Calculations on Nb₆Cr (C2/m) (+3% biaxial strain parallel to (010)) with GGA-PBEsol yield a D(E) averaged from about 0.2 eV below to about 0.2 eV above EF of 1.230 states/eV per atom, a strain energy Es of 20.34 meV atom⁻¹ and a mean biaxial stress (tension positive) of 6.847 GPa.